amorphous Ga-Zn oxide (Ga:Zn = 1:1), O atom (bonded to 1 Ga and 2 Zn; 2.92 Å from the defect) at an O vacancy holding two H (charge 0; as two H on metals; the missing O was bonded to 1 Ga and 2 Zn; nearest metals Ga at 1.8 Å, Zn at 2.0 Å, Zn at 2.1 Å, Zn at 2.8 Å and Zn at 3.7 Å) by LAK on r2SCAN geometries (remark: such values missed their lab check; a learned potential made the glass) -> ¹⁷O NMR quadrupolar coupling parameter C_Q 3.36 MHz